Calculated properties

detailed balance with unit sticking on r2SCAN+rVV10//rev-vdW-DF2 gives SiH3OC(CH3)(CHC(CH3)(O)) adsorbed on Si-terminated MnP-type RhSi(011) (axes b < a < c) (remark: the same calculation in rev-vdW-DF2 missed its lab check on binding energies; a lower, chelated state may have been missed) a log10 k_des(200 °C) in s⁻¹ of -3.2, a log10 k_des(300 °C) in s⁻¹ of 0.7 and a log10 k_des(400 °C) in s⁻¹ of 3.4.
r2SCAN gives wurtzite AlN containing 8.33 at.% scandium relative to total cations ((0001)-oriented film at +2% biaxial strain, single Al44Sc4N48 special quasirandom structure) (remark: not checked against measurements) an a of 3.208 Å and a lattice constant c of 4.922 Å.
rev-vdW-DF2 predicts that O adlayer on the mixed Al/Rh-terminated RhAl(110) surface (simulation cell of 1.01 nm² in the surface plane) has a Φ(θ = 7.9 nm⁻²) of 6.12 eV and a Δq_Bader per adsorbate (mean, negative for electron gain) at 7.9 nm⁻² of -1.45 e.
a mean-field microkinetic model on RPBE//rev-vdW-DF2 (worse than guessing on published processes) gives thermal ALD of Mo on Mo(321) from Mo(CH2CHCH2)Cp(CO)2, then O3, then H2 (doses: 10 Pa for 2 s then 100 Pa for 10 s then 100 Pa for 10 s, with 5 s purges) (remark: this model missed its lab check; every site acts as a step edge in the model; the precursor already loosens a ligand as it lands; the model has no sink for the precursor's carbon, so any that stays limits growth; saturation is unsure, as dense layers rebuild the surface; no growth of Mo, with solid Mo4O11 favoured; that may be false, as this functional puts deposition too far uphill) a net areal density of Mo atoms added per cycle at 200 °C of 0.00 atoms/nm².
HSE06 gives Pt_{In} in zincblende InP (No. 216) a ZPL energy for hole capture by the -1 charge state of 0.79 eV, a relaxation energy for hole capture in charge state -1 of 0.18 eV, a mean phonon energy of the q → q + 1 hole-capture transition with q = -1 of 22 meV, a lower bound on the Huang–Rhys factor S for hole capture in charge state -1 of 8.0, a classical activation barrier to radiationless hole capture at a centre of charge -1 of 0.52 eV and a PL band maximum ħω_max for radiative capture of a VBM hole in charge state -1 of 0.61 eV.
DD-PBE0 gives interstitial oxygen in amorphous indium gallium zinc oxide (In:Ga:Zn = 4:2:3) (remark: a learned potential made the glass; not checked against measurements, and a related check on crystals missed) a std. dev. of the charge-state transition level ε(0/-2) over sites of 0.29 eV and a std. dev. among sites of the 0/-2 transition energy level w.r.t. the VBM of 0.27 eV.
r2SCAN-D4//ωB97X-D3(BJ) predicts that the gas-phase ion-pair formation e⁻ + Cu(allyl)2 → Cu(allyl)⁺ + allyl⁻ + e⁻ (remark: not checked against measurements) has a thermodynamic threshold (T = 0 K) of 8.76 eV.
B2GP-PLYP-D3(BJ)//ωB97X-D3(BJ) gives the LaCl2(AsH3)⁺ + Cl + 2e⁻ channel in electron ionization of gaseous LaCl3(AsH3) (remark: not checked against measurements) a thermodynamic threshold (T = 0 K) of 10.83 eV.
r2SCAN gives an O atom (bonded to 2 In, 1 Ga and 1 Zn; 2.86 Å from the defect) at an O vacancy holding two H (charge 0; as two H on metals; the missing O was bonded to 3 In and 1 Ga; nearest metals Ga at 1.7 Å, In at 2.1 Å, In at 2.3 Å, In at 2.6 Å and Zn at 3.4 Å) in amorphous InGaZnO4 (remark: not checked against measurements; a learned potential made the glass; with the core hole its sign may differ) an O 1s BE shift (initial state only) vs. mean O BE of the defect-free film of 0.86 eV and an O 1s binding energy shift in the initial-state approximation, relative to the same atom without the defect of 0.18 eV.
harmonic transition-state theory on r2SCAN+rVV10//rev-vdW-DF2 gives *CH2C(CH)CH2O + *O → *CH2C(C)CH2O + *OH on Ru(10-15) (remark: the same calculation in rev-vdW-DF2 missed its lab check on barriers) a log10 of the forward rate constant in s⁻¹ at 200 °C, per site at unit coverages of 0.7, a log10 of the forward rate constant in s⁻¹ at 300 °C, per site at unit coverages of 2.8, a log10 of the forward rate constant in s⁻¹ at 400 °C, per site at unit coverages of 4.4 and a log10 of the reverse rate constant in s⁻¹ at 300 °C, per site at unit coverages of -0.3.
DD-r2SCAN gives Fe on Si's site in α-quartz SiO2 (P3221) (net spin 3 μB at charge +1 and 4 μB at charge 0) (remark: such values missed their lab check) a ΔE_rel at q = +1, initial geometry q = 0 of 1.72 eV, a Huang–Rhys factor S for relaxation in charge state +1 from the geometry of charge state 0 of 55, an effective vibrational energy ħΩ of the charge +1 state along the +1/0 configuration coordinate of 26 meV, a ΔE_rel at q = 0, initial geometry q = +1 of 1.30 eV, a Huang–Rhys factor S for relaxation in charge state 0 from the geometry of charge state +1 of 39 and an effective vibrational energy ħΩ of the charge 0 state along the +1/0 configuration coordinate of 26 meV.
dielectric-dependent range-separated hybrid r2SCAN gives P on Se's site in free-standing monolayer WSSe (Janus 2H) (remark: depends on the cell's size; a charge is only barely stable; such values missed their lab check) a (+1/0) thermodynamic transition level above the valence band edge of 0.07 eV, a (+1/0) thermodynamic transition level below the conduction band edge of 2.70 eV and a (+1/0) transition level referenced to vacuum of -6.05 eV.